- Zr3ScCo8Al4 (Pm-3m): DFT-HSE06 (remark: doubtful: the reference from which the result counts may be unsound) energy of mixing from ZrCo2Al and ScCo2Al in the Pm-3m structure -46.50 meV/atom
- Al₂Co₄ScZr (#123): DFT-HSE06 (remark: doubtful: the reference from which the result counts may be unsound) energy of mixing from ZrCo2Al and ScCo2Al in the Pm-3m structure -70.34 meV/atom